r²SCAN+U run on MnNbO4 (I-4m2) finished: onset of interband transitions = 0.76 eV, solar energy absorption of an opaque layer = 78 %, luminous transmittance T_lum for a 10 nm thin film = 84 %, width of the hyperbolic region = 0.00 eV, average interband ε₂ between 800 and 2500 nm = 2.5
DFT-r2SCAN run on H3Lu (No. 165) finished: onset of interband transitions = 1.94 eV, solar energy absorption of an opaque layer = 75 %, luminous transmittance T_lum for a 10 nm thin film = 68 %, width of the hyperbolic region = 0.00 eV, average interband ε₂ between 800 and 2500 nm = 0.00
r²SCAN+rVV10 run on AgBiTe2 (No. 166) finished: onset of interband transitions = 1.25 eV, solar energy absorption of an opaque layer = 34 %, luminous transmittance T_lum for a 10 nm thin film = 5 %, width of the hyperbolic region = 0.00 eV, average interband ε₂ between 800 and 2500 nm = 2.8
DFT-r2SCAN run on AlIrMnV (No. 216) finished: onset of interband transitions = 0.84 eV, solar energy absorption of an opaque layer = 40 %, luminous transmittance T_lum for a 10 nm thin film = 7 %, average interband ε₂ between 800 and 2500 nm = 7.9
r²SCAN+rVV10 run on Bi2CsNaRb4 (No. 187) finished: onset of interband transitions = 0.59 eV, solar energy absorption of an opaque layer = 72 %, luminous transmittance T_lum for a 10 nm thin film = 50 %, width of the hyperbolic region = 0.00 eV, average interband ε₂ between 800 and 2500 nm = 2.9
DFT-r2SCAN run on Ge (No. 139) finished: onset of interband transitions = 0.34 eV, solar energy absorption of an opaque layer = 58 %, luminous transmittance T_lum for a 10 nm thin film = 27 %, width of the hyperbolic region = 0.00 eV, average interband ε₂ between 800 and 2500 nm = 2.3
DFT-r2SCAN run on hexagonal ZrO (P-62m) finished: onset of interband transitions = 0.71 eV, solar energy absorption of an opaque layer = 51 %, luminous transmittance T_lum for a 10 nm thin film = 14 %, width of the hyperbolic region = 0.00 eV, average interband ε₂ between 800 and 2500 nm = 3.7
DFT-r2SCAN run on Al8C7Zr (No. 166) finished: onset of interband transitions = 1.33 eV, solar energy absorption of an opaque layer = 71 %, luminous transmittance T_lum for a 10 nm thin film = 53 %, width of the hyperbolic region = 0.00 eV, average interband ε₂ between 800 and 2500 nm = 0.73